{"formula": "bcc rubidium", "xc": "PBEsol", "phonon-limited resistivity at 300 K [μΩ cm]": 14.0, "expt.": "resistivity 12.5 μΩ cm (DC)"}
{"formula": "Ga4SbAs3", "sg": "P-43m", "xc": "PET-OMAD-S (machine-learned potential)", "bulk modulus [GPa]": 60}
{"formula": "wurtzite magnesium selenide", "sg": "P6₃mc, hexagonal", "xc": "PBE", "energy relative to the rocksalt structure [meV/atom]": -19.64}
{"formula": "VTaC₂", "sg": "P6̄m2, hexagonal", "xc": "PBEsol", "volume [Å³ per atom]": 11.7}
{"formula": "cubic diamond (carbon)", "case": "uniaxial [001] strain of +0.8%", "xc": "PBEsol", "density [g/cm³]": 3.524, "mean distance to the nearest neighbour [Å]": 1.543, "shortest distance from C to its first shell of neighbours [Å]": 1.543, "longest distance from C to its first shell of neighbours [Å]": 1.543, "mean transverse strain [%]": -0.090, "expt.": "unstrained C (diamond, Fd-3m): density 3.515 g/cm³ (293 K)"}
{"formula": "VHf₃N₄", "sg": "P4/mmm, tetragonal", "xc": "PBEsol", "elastic Debye temperature [K]": 540.2}
{"formula": "RbSe2", "sg": "I4/mmm", "xc": "MACE-MPA-0 (machine-learned potential)", "volume [Å³ per atom]": 36.4}
{"formula": "GaBNP", "sg": "P3m1, trigonal", "case": "-1.5% biaxial strain parallel to (0001)", "xc": "r2SCAN", "hole mass (harmonic mean over directions) [m_e]": 0.385, "energy relative to the unstrained cell [meV/atom]": 7.714, "mean in-plane stress, positive in tension [GPa]": -6.988}